Ba2InBi3 (space group Pnma)
functional: r2SCAN+rVV10
nearest neighbours (In–Bi): 3.03 Å
nearest neighbours (Bi–Bi): 3.06 Å
nearest neighbours (Ba–Bi): 3.53 Å

BaZrIr (space group P4/nmm)
functional: r2SCAN meta-GGA
field gradient Vzz (Ba): -1.90 ×10²¹ V/m²
field gradient's asymmetry (Ba): 0.00
quadrupole coupling size (Ba): 10.8 MHz
highest NQR line (Ba): 5.42 MHz
field gradient Vzz (Zr): 7.38 ×10²¹ V/m²
field gradient's asymmetry (Zr): 0.00

BaPd2GeSb (space group P4/nmm)
functional: r2SCAN meta-GGA
colour CIELAB (L*): 80
colour CIELAB (a*): -4
colour CIELAB (b*): 40
colour CIELAB (C*): 40

KCuTe (space group P-6m2)
functional: r2SCAN+rVV10
electron mass (in the ab plane): 0.15 m_e
electron mass (along c): 0.48 m_e